CuBiP₂S₆ monolayer with the CuInP₂S₆ prototype structure, high-symmetry nonpolar form, at the FE lattice parameters / r2SCAN (remark: not checked against measurements) / energy difference from the polar phase 301.33 meV per 10-atom cell
AgAlP₂Se₆ monolayer with the CuInP₂S₆ prototype structure, undisplaced configuration, lattice relaxed independently / LDA (remark: not checked against measurements; it has no polar well) / energy difference from the polar phase 0.0 meV per 10-atom cell